Calculated properties

| Formula | Symmetry | Method | Remark | Pugh ratio (K/G) | Longitudinal sound velocity [km s⁻¹] | Transverse sound velocity [km s⁻¹] | Average sound velocity [km s⁻¹] | Debye temperature θ$_{D}$ [K] | Lower limit of lattice thermal conductivity [W/m-K] |
|---|---|---|---|---|---|---|---|---|---|
| Y$_{6}$SnAs$_{2}$Te$_{3}$ | C2/m | r2SCAN+rVV10 | metallic, and in good metals electrons carry most of the heat | 1.59 | 4.63 | 2.71 | 3.00 | 295 | 0.61 |
| LaMg$_{11}$Ag | C2/m | r2SCAN | metallic, and in good metals electrons carry most of the heat | 1.39 | 5.49 | 3.33 | 3.68 | 383 | 0.83 |
| HfCoAs | F-43m | r2SCAN | - | 1.84 | 5.22 | 2.93 | 3.26 | 386 | 0.97 |
| RhGaAl$_{2}$ | Cmcm | r2SCAN | metallic, and in good metals electrons carry most of the heat | 2.18 | 5.65 | 3.01 | 3.37 | 405 | 1.1 |
| InAsO$_{3}$ | R3m | r2SCAN | - | 3.54 | 4.91 | 2.23 | 2.51 | 299 | 0.84 |
| HoPS | Pnma | r2SCAN | - | 1.52 | 5.11 | 3.03 | 3.35 | 371 | 0.86 |
| TiTeS | P3m1 | r2SCAN+rVV10 | metallic, and in good metals electrons carry most of the heat | 1.53 | 3.56 | 2.10 | 2.33 | 242 | 0.53 |
| Sr6Bi2PN | P21/c | r2SCAN+rVV10 | - | 1.70 | 3.78 | 2.17 | 2.41 | 225 | 0.44 |
| Ca$_{2}$AgRuO$_{6}$ | R3 | r2SCAN | - | 2.55 | 5.53 | 2.81 | 3.14 | 403 | 1.1 |
| Ca2Ag5F12 | P-1 | r2SCAN | - | 3.17 | 3.30 | 1.56 | 1.75 | 215 | 0.61 |
| VCrPt$_{6}$ | P4/mmm | r2SCAN | metallic, and in good metals electrons carry most of the heat | 2.29 | 4.68 | 2.46 | 2.75 | 334 | 0.89 |
| cubic potassium chlorate(VII) | - | r2SCAN | - | 2.00 | 3.68 | 2.02 | 2.25 | 259 | 0.64 |